DFT results

Calculations on a surface Ta atom (bonded to H and 10 Ta; level with the adsorbate-free surface's top heavy atom; one of 2 alike) beside reacted OH (split into O (on Ta) and H (on Ta)) on pristine Ta(110) (surface coverage 0.81 nm⁻²) with RPBE ΔSCF on r²SCAN+rVV10 geometries (remark: other products may be lower) yield an E_B(Ta 4f7/2) (E_F = 0, calibrated to one experimental line) of 21.98 eV and a Ta 4f7/2 binding energy shift relative to the substrate peak of 0.42 eV.

Calculations on a surface Ta atom (bonded to H and 3 N, and to C and Si of the adsorbate; 0.1 Å above the adsorbate-free surface's top heavy atom) beside reacted SiMe2(NMe2)2 (split into C4H12NSi (on Ta) and C2H6N (on Ta)) on bare θ-TaN(0001), ending in Ta (coverage 1.12 per nm²) with PBEsol ΔSCF on r²SCAN+rVV10 geometries (remark: its lab check passed, but had no case like this; the surface is metastable, as it has a lower form; its calibration, in a metal, may not carry over; other products may be lower) yield an E_B(Ta 4f7/2) (E_F = 0, calibrated to one experimental line) of 22.67 eV.

Calculations on a Ta atom (in C8H24N4Ta; bonded to 4 N, and to 2 O of the surface) of the adsorbed product of the step O-H* + Ta(NMe2)5 → O-Ta(NMe2)4* + HNMe2 on (0001)-oriented hexagonal La₂O₃ with a hydroxylated surface carrying 10.0 OH sites per nm² (surface coverage 0.83 nm⁻²) with r²SCAN ΔSCF on r²SCAN+rVV10 geometries (remark: its lab check passed, but had no case like this; one of several forms of this termination; the surface is metastable, as it has a lower form; its calibration, in a metal, may not carry over; the product may have lower forms; a little less sure, as it converged slowly; less sure for a transition metal in a compound) yield a Ta 4f7/2 binding energy (referenced to the vacuum level of the adsorbate-free surface, calibrated to one measured line) of 28.38 eV.

With HSE06 ΔSCF on r²SCAN+rVV10 geometries, we obtain for a surface Ta atom (bonded to 5 O, and to N of the adsorbate; 3.7 Å below the adsorbate-free surface's top heavy atom) beside the adsorbed product of the step O-Ti(NMe2)3* + H2O → O-Ti(NMe2)2(OH)* + HNMe2 (earlier: Ti(NMe2)4 binds at O-H and loses NMe2 as HNMe2) on amorphous Ta₂O₅ with a surface OH density of 4.7 nm⁻² (surface coverage 0.79 nm⁻²) (remark: its lab check passed, but had no case like this; one small patch, and a learned potential made the glass; the surface is metastable, as it has a lower form; its calibration, in a metal, may not carry over; the product may have lower forms; less sure for a transition metal in a compound) a Ta 4f7/2 binding energy (referenced to the vacuum level of the adsorbate-free surface, calibrated to one measured line) of 30.81 eV.